| compound | symmetry | case | functional | remark | result |
|---|---|---|---|---|---|
| amorphous TiO2 | - | reaction Ti-O + HF → Ti-F + H-O of one molecule with one Ti-O bond, at one 1.88 Å bond picked for a low transition state, with the attacked Ti bonded to 6 O, and the leaving O to 3 Ti at angles of 94° and 131° to the bond, with the molecule beside it, before it reacts | r²SCAN+rVV10 | a learned potential made the glass | net Bader charge of the titanium atom under attack 2.30 e; net Bader charge on the departing O -1.17 e; Bader charge on the F atom of the molecule -0.79 e; q_Bader(transferred H) 0.74 e |
| surface reaction MoOCl₃(ads) + BH₂(ads) → MoOCl₂(ads) + BH₂Cl(ads) on Mo(110) | - | - | harmonic transition-state theory on rev-vdW-DF2 | this method missed its lab check on barriers; only an estimate, as no saddle converged | log10(k_f/s⁻¹) at 200 °C, per site at unit coverages 1.0; log10(k_f/s⁻¹) at 300 °C, per site at unit coverages 3.0; log10(k_f/s⁻¹) at 400 °C, per site at unit coverages 4.5; log10(k_rev/s⁻¹) at 300 °C, per site at unit coverages 8.6 |
| non-crystalline Ga-Zn oxide of metal composition Ga:Zn = 1:5 | - | Zn atom (neighbours O at 1.91, 1.97, 2.00 and 2.13 Å; nearest metal Ga at 2.74 Å; 2.55 Å from the defect) at interstitial H (charge +1; as a hydroxyl; nearest metals Zn at 2.4 Å, Zn at 2.5 Å, Zn at 2.5 Å, Zn at 2.6 Å and Zn at 2.6 Å) | HSE06 on r²SCAN geometries | such values missed their lab check; a learned potential made the glass; the sign means little, as η is near 1 | C_Q(⁶⁷Zn) -23.1 MHz; quadrupolar asymmetry 0.88 |
| 4H-SiC | P63mc | Os on Si's site, on the quasi-cubic site of Si, net spin 1 μB at charge +1 and 0 μB at charge 0, in a metastable form at charge 0 | DD-r²SCAN | such barriers missed their lab check, and real ones can be far lower | ΔE_b for h⁺ capture (Marcus), initial charge state 0 1.06 eV |
| gas-phase reaction CoCp(CO) + SiH3OH → CoH(OSiH3)Cp(CO) | - | second reactant: a molecular model of a lone silanol, in its smallest model; surface modeled: silica | transition-state theory with Eckart tunneling on PBE0-D3(BJ)//ωB97X-D3(BJ) | not checked against measurements; needs a change of spin, so may be far slower | log₁₀ k_∞ at 100 °C (singlet PES, k_∞ in cm³ molec⁻¹ s⁻¹) -29.4; log₁₀ k_∞ at 200 °C (singlet PES, k_∞ in cm³ molec⁻¹ s⁻¹) -26.5; log₁₀ k_∞ at 300 °C (singlet PES, k_∞ in cm³ molec⁻¹ s⁻¹) -24.6; log₁₀ k_∞ at 400 °C (singlet PES, k_∞ in cm³ molec⁻¹ s⁻¹) -23.3 |
| reaction chain-C6* → CCCC* + C2* on Al-terminated θ-CuAl2(001) | - | chain-C6: a chain of bare carbon atoms | rev-vdW-DF2 | the surface itself rearranges | carbon–carbon distance in the transition structure (bond being broken) 2.09 Å; ν_imag of the transition state (magnitude, slab frozen) 332 cm^-1; net QTAIM charge on the adsorbate in the transition state -5.26 e; ΔZPE‡ (forward) -0.07 eV |
| isolated Se⁰–Ir⁰ atom pair | - | lowest state found, referenced to the free atoms | scalar-relativistic ωB97M-V | not checked against measurements; lacks spin-orbit coupling, which matters here | V(r = 1.1 Å) 128.2 eV; V(r = 1.2 Å) 78.71 eV; V(r = 1.3 Å) 47.58 eV; V(r = 1.4 Å) 27.92 eV; V(r = 1.5 Å) 15.43 eV; V(r = 1.6 Å) 7.547 eV |
| pristine Ru(0001) | - | surface Ru atom (bonded to 9 Ru, and to Ti of the adsorbate; 0.1 Å below the adsorbate-free surface's top heavy atom) beside intact adsorbed TiCl4, surface coverage 0.99 nm⁻² | PBEsol ΔSCF on r²SCAN+rVV10 geometries | its lab check passed, but had no case like this | BE(Ru 3d5/2) relative to the Fermi edge with single-line experimental calibration 279.53 eV; ΔBE(Ru 3d5/2) vs. the substrate peak -0.46 eV |